[r2SCAN ΔSCF] corundum (Al2O3), defect pair of substitutional nitrogen on the oxygen site and an oxygen-site vacancy, charge -1, atom: N with 4 Al at 1.82 to 1.88 Å, part of the defect (remark: such values missed their lab check): N 1s core-level shift with respect to N_O in the -1 charge state = 0.18 eV, initial-state term of ΔE_B(N 1s) (reference: N on the O site, defect charge -1) = 0.37 eV, final-state component of the N 1s CLS (vs. N_O with q = -1) = -0.19 eV
[r2SCAN + a Boltzmann size-effect model] half-Heusler MgNiSb, (001) single crystal, transport along [110], fully diffuse surface scattering (p = 0) (remark: not checked against measurements; its bulk resistivity comes from a calculation that missed its lab check): thin-film resistivity at 295 K and 5 nm thickness = 18.5 micro-ohm cm, thin-film resistivity at 295 K and 10 nm thickness = 14.0 micro-ohm cm, thin-film resistivity at 295 K and 20 nm thickness = 11.3 micro-ohm cm
[r2SCAN] Cl at the Σ9 (114)[1-10] symmetric tilt grain boundary in bcc Mo, interstitial, 1.19 solute atoms per nm²: shortest Cl–Mo interatomic distance = 2.35 Å, Bader-analysis charge state of the chlorine solute (negative = electrons gained) = -0.90 e, increase in normal expansion over the pure, solute-free grain boundary = 0.14 Å
[r2SCAN-D4//ωB97X-D3(BJ)] dissociative ionization of gas-phase PbF2 by electron impact to give PbF⁺ + F + 2e⁻ (remark: not checked against measurements): minimum energy thermochemically required for the reaction at 0 K = 12.08 eV
[a collision-limit estimate on r2SCAN-D4//PBE0-D3(BJ)] gas-phase reaction SnH3Me → SnH3 + Me (remark: not checked against measurements): log10 of an upper bound on the high-pressure rate constant in s⁻¹ at 200 °C = -11.1, log10 of an upper bound on the high-pressure rate constant in s⁻¹ at 300 °C = -6.0, log10 of an upper bound on the high-pressure rate constant in s⁻¹ at 400 °C = -2.5
[PBE0-D3(BJ)] gas-phase reaction Mg(NEt2)2 + NH3 → Mg(NH2)(NEt2) + HNEt2 (remark: not checked against measurements; the saddle lies below the separated products; the reactants first form a complex; the barrier from the reactants' complex may be much higher): single-step enthalpy of the transition state relative to separated reactants at 298 K = -56.6 kJ/mol, activation entropy at 298 K and 1 bar for a single step, relative to separated reactants = -163 J/(mol K)
[rev-vdW-DF2//r2SCAN+rVV10] initially bare Al(100), after adsorbing 9.4 Cl per nm², removal of one surface atom as AlCl(g), 1.27 nm² cell (remark: not checked against measurements; a rebuilt layer, which a real surface needn't reach; an upper bound): lowest removal energy found among the sites, with any ligands supplied by the surface = 2.05 eV
[harmonic transition-state theory on optB88-vdW//rev-vdW-DF2] the reaction Al(C2H5)(acac)* → Al(acac)* + C2H5* on Al/Rh-terminated RhAl(110), acac: acetylacetonate (remark: the same calculation in rev-vdW-DF2 missed its lab check on barriers): 200 °C forward rate constant, log10(k/s⁻¹) = 5.6, 300 °C forward rate constant, log10(k/s⁻¹) = 7.3, 400 °C forward rate constant, log10(k/s⁻¹) = 8.4, log10 of the reverse rate coefficient in s⁻¹ per surface site at 300 °C, for unit coverages of the reacting species = 7.4
[rev-vdW-DF2] bare (0001)-oriented ruthenium surface, ordered monolayer of the amine C12H27N (R-NH2 → RNH2*, R = dodecyl), areal density 4.54 nm⁻², 2-molecule supercell (remark: this kind of calculation missed its lab check; such changes were mostly too negative): work-function modification Δϕ due to the coating = -2.85 eV
[r2SCAN] amorphous oxide with a metal composition of In:Ga:Zn = 4:1:1, O atom (bonded to 2 In and 1 Zn; 2.69 Å from the defect) at interstitial H (charge -1; as H on metal; nearest metals In at 1.8 Å, In at 2.1 Å, Zn at 2.2 Å, Zn at 2.8 Å and Ga at 3.0 Å) (remark: not checked against measurements; a learned potential made the glass; the structure isn't a minimum in HSE06; usually not the lowest form at this charge; without the cell's charged background, about 0.2 eV higher per unit of positive charge; with the core hole its sign may differ): initial-state O 1s core-level shift (CLS) from the mean O binding energy in the defect-free film = -0.66 eV, initial-state oxygen 1s core-electron binding energy minus that of the same atom without the defect = -0.06 eV
[PBE0-D3(BJ)//ωB97X-D3(BJ)] the gas-phase ion-pair formation e⁻ + Sn(iPr)(NMe2)2 → Sn(iPr)(NMe2)⁺ + NMe2⁻ + e⁻ (remark: not checked against measurements): minimum energy thermochemically required for the reaction at 0 K = 7.77 eV
[r2SCAN+rVV10] amorphous BN with sp² bonding, one Kr atom, guest stationary in the most stable position of one cell, its centre 2.87 Å from the nearest atom of the empty glass, nearest guest–host pair Kr–N at 3.05 Å (remark: the glass is a bond-switching model): ω_harm of the guest (highest mode, fixed host) = 130 1/cm, harmonic vibrational frequency of the guest's 2nd highest mode with the glass atoms frozen = 80 1/cm, ω_harm of the guest (3rd highest mode, fixed host) = 60 1/cm